First-principles data

r²SCAN run on Au₂FeY₅ (Pbam, #55) finished: mean Bader charge (Y) = 1.40 e, mean Bader charge (Fe) = -2.41 e, mean Bader charge (Au) = -2.30 e
r²SCAN+rVV10 shifted to the HSE06 gap run on Ca3Bi2Te6 (R-3m) finished: refractive index at long wavelengths = 3.39, electronic permittivity = 11.5, refractive index at 589 nm = 4.52, birefringence at long wavelengths = 0.168, birefringence at 589 nm = 0.708, onset of direct absorption at 1 per μm = 1.60 eV
r²SCAN run on Ga₃Pt₁₂Sb (P4/mmm, #123) finished: electrons per atom (filled shells, Pt 5d) = 9.0, band centre from the Fermi level (filled shells, Pt 5d) = -3.51 eV, electrons per atom (filled shells, Ga 4s) = 1.3, band centre from the Fermi level (filled shells, Ga 4s) = -6.87 eV, electrons per atom (filled shells, Ga 4p) = 2.1, band centre from the Fermi level (filled shells, Ga 4p) = -5.05 eV
r²SCAN run on SnZr₃ (Pm3̄m, #221) finished: unscreened plasma energy of free electrons = 4.12 eV, lowest plasmon = 16.08 eV, plasmonic quality −ε1/ε2 at 633 nm = 0.11, sunlight absorbed by an opaque piece = 39 %, daylight through a 10 nm film = 27 %, mean interband ε2 from 800 to 2500 nm = 44
r²SCAN run on Cu₃Se₂S (Cmcm, #63) finished: bulk modulus = 77 GPa
r²SCAN+U run on WMnYNaO₆ (P2₁, #4) finished: theoretical least direct gap = 2.62 eV, theoretical band gap with spin-orbit coupling = 2.49 eV
r²SCAN run on VTi₈Ge₂ (C2/m, #12) finished: elastic constant (C46) = 0.7 GPa
r²SCAN+rVV10 run on CuK₂Cs₃Sb₂ (R3̄m, #166) finished: mean Bader charge (Cs) = 0.66 e, mean Bader charge (K) = 0.73 e, mean Bader charge (Cu) = -0.31 e, mean Bader charge (Sb) = -1.56 e
r²SCAN run on Cd₃Zr (Pm3̄m, #221) finished: permittivity at 633 nm (ε1) = 1.8, permittivity at 633 nm (ε2) = 12
r²SCAN+U run on SnCoMgO₄ (Imma, #74) finished: bulk modulus = 153 GPa
HSE06 run on MgCaSrSbP (Cmc2₁, #36) finished: theoretical band gap = 1.48 eV
r²SCAN run on ordered In₁.₅Ga₀.₅O₃ (R3̄, #148) finished: mean electron effective mass = 0.22 m_e
r²SCAN+rVV10 run on HgK₂Cs₂As₂ (R3̄m, #166) finished: energy above hull = 12 meV/atom, cohesive energy = 2.02 eV/atom, density = 3.92 g/cm³, formation energy with spin-orbit coupling = -0.565 eV/atom
r²SCAN run on RuHfLi₄O₆ (C2, #5) finished: quadrupole coupling size (Ru) = 231 MHz, highest NQR line (Ru) = 68.9 MHz
r²SCAN run on CuLaSb (P6₃/mmc, #194) finished: states at Fermi level with spin-orbit coupling = 0.10 per eV per atom
r²SCAN+rVV10 run on GaInZnTe₂S₂ (C2, #5) finished: elastic constant (C44) = 31.7 GPa, elastic constant (C55) = 15.0 GPa, elastic constant (C66) = 27.8 GPa, elastic constant (C15) = -0.2 GPa, elastic constant (C25) = 0.3 GPa, elastic constant (C35) = 1.3 GPa
r²SCAN+rVV10 run on Cu2GaAlTe4 (I-4) finished: gap slope with pressure = 37.4 meV/GPa, theoretical gap slope with log volume = -2.18 eV, theoretical least direct gap slope with log volume = -4.37 eV, hydrostatic bulk modulus = 58.3 GPa
r²SCAN run on CaY2Au3 (P4/mmm) finished: unscreened plasma energy of free electrons = 5.31 eV, least unscreened plasma energy over polarisations = 4.72 eV, lowest plasmon = 11.05 eV, plasmonic quality −ε1/ε2 at 633 nm = 1.1, sunlight absorbed by an opaque piece = 35 %, daylight through a 10 nm film = 59 %
r²SCAN+U run on IrNpSrO₆ (P3̄1c, #163) finished: mean Bader charge (Sr) = 1.70 e, mean Bader charge (Np) = 2.75 e, mean Bader charge (Ir) = 1.81 e, mean Bader charge (O) = -1.04 e
r²SCAN run on Cu₂NbZrGe₄ (P4mm, #99) finished: colour CIELAB (L*) = 79, colour CIELAB (a*) = 2, colour CIELAB (b*) = 3, colour CIELAB (C*) = 3
r²SCAN run on Ti₄SiC₂ (Cmcm, #63) finished: resistivity times mean free path along worst axis = 25.4 ×10⁻¹⁶ Ω m²
r²SCAN run on BaSrInSn (Amm2) finished: colour CIELAB (L*) = 73, colour CIELAB (a*) = 0.00, colour CIELAB (b*) = -2, colour CIELAB (C*) = 2
r²SCAN run on GaPtMgCa (C2/m, #12) (remark: metallic, and in good metals electrons carry most of the heat) finished: bulk over shear modulus = 2.37, longitudinal sound speed = 3.76 km/s, transverse sound speed = 1.95 km/s, mean sound speed = 2.19 km/s, Debye temperature = 236 K, minimum lattice thermal conductivity = 0.56 W/(m K)
r²SCAN run on PtPd₂Sr₆N (P2₁/c, #14) finished: electrons per atom (filled shells, Pd 4d) = 9.8, band centre from the Fermi level (filled shells, Pd 4d) = -2.55 eV, electrons per atom (filled shells, Pt 5d) = 9.6, band centre from the Fermi level (filled shells, Pt 5d) = -2.77 eV, electrons per atom (filled shells, N 2p) = 4.8, band centre from the Fermi level (filled shells, N 2p) = -1.83 eV